Calculated properties

* amorphous form of InGaZnO4, In atom (bonded to 4 O at 2.02 to 2.18 Å), defect-free, quenched sample 4: LAK on r²SCAN geometries (remark: such values missed their lab check, which had only other elements; a learned potential made the glass) quadrupole coupling constant C_Q of ¹¹⁵In -144 MHz